Ca3Pd2Au7(100) surface (C2/m), 13.5 Å film by r2SCAN+SOC => work function 3.86 eV
ZrRuIn, (010)-oriented film, about 12 Å thick ({001} on the underlying tetragonal axes), with Cd for the outermost In by r2SCAN meta-GGA => work function 3.66 eV
Ta5Ru (C2/m), (100) surface, 19.4 Å film by OFR2 => work function 3.99 eV
Ti3Nb2Al2(10-11) surface (R-3m), 7.6 Å film by HSE06 hybrid DFT => work function 3.58 eV